Calculated properties

When Ga3BP4 (space group P-43m) is calculated with SevenNet-0 (machine-learned potential), the longitudinal speed of sound in a polycrystal is 5.803 km/s, the transverse speed of sound in a polycrystal is 3.044 km/s and the elastic Debye temperature is 386.1 K.

When Zn2SnSiO6 (space group R3) is calculated with DFT (PBEsol), the longitudinal speed of sound in a polycrystal is 6.128 km/s, the transverse speed of sound in a polycrystal is 2.783 km/s and the elastic Debye temperature is 430.9 K.

When antiperovskite Sr3PbO (space group Pm-3m) is calculated with PBE+D3(BJ) (remark: doubtful), the longitudinal speed of sound in a polycrystal is 4.057 km/s, the transverse speed of sound in a polycrystal is 2.531 km/s and the elastic Debye temperature is 276.1 K.

When BaSrF2Cl2 (space group Imma) is calculated with DFT (PBE), the longitudinal speed of sound in a polycrystal is 4.008 km/s, the transverse speed of sound in a polycrystal is 2.099 km/s and the elastic Debye temperature is 247.9 K.

We ran DFT (PBE) on Sn3Si5 (space group P-43m) and found that its longitudinal speed of sound in a polycrystal is 5.407 km/s, its transverse speed of sound in a polycrystal is 3.216 km/s and its elastic Debye temperature is 358.7 K.

We ran PBE+D3(BJ) on zinc-blende GaP (space group F-43m) and found that its longitudinal speed of sound in a polycrystal is 6.149 km/s, its transverse speed of sound in a polycrystal is 3.523 km/s and its elastic Debye temperature is 424.7 K. In experiments on it, the longitudinal speed of sound is 6.32 km/s (298 K), the transverse speed of sound is 3.75 km/s and the Debye temperature is 446 K (300 K).

We ran DFT (PBE) on FePt2Hg (space group P4/mmm) and found that its longitudinal speed of sound in a polycrystal is 3.589 km/s, its transverse speed of sound in a polycrystal is 1.584 km/s and its elastic Debye temperature is 210.8 K.

We ran MACE-MPA-0 (machine-learned potential) on In2AlGaAsSb3 (space group Amm2) and found that its longitudinal speed of sound in a polycrystal is 3.832 km/s, its transverse speed of sound in a polycrystal is 2.039 km/s and its elastic Debye temperature is 214.9 K.